DFT results

At the r2SCAN+rVV10 level, monoclinic C13H20N2O5 (space group C2/c) shows an E_form of -0.34 eV atom⁻¹. According to r2SCAN meta-GGA, orthorhombic Y3Ir8B6 (space group Fmmm) has an E_form of -0.81 eV atom⁻¹. According to r2SCAN+rVV10, monoclinic C6H3F3 (space group C2/c) has an E_form of -0.50 eV atom⁻¹. According to r2SCAN meta-GGA, tetragonal Pd4Pt5Al4 (space group I4/m) has an E_form of -0.81 eV atom⁻¹.